Calculated properties

Pb4Zr2Sb2O13 in Imm2, -3.6% uniaxial strain along [100] by DFT (r2SCAN) => V/N 14.3 Å³ per atom
CrFe3O6 in R3 by CHGNet 0.3.0 (machine-learned potential) => V/N 10.5 Å³ per atom
lanthanum yttriate in P3m1 by DFT (PBE) => formation enthalpy -3.43 eV per atom
CsRbSnF6 in P-3m1, P-3m1 order with 100% unlike pairs by DFT (PBEsol) (remark: doubtful) => directionally averaged hole effective mass (harmonic mean) 7.888 m₀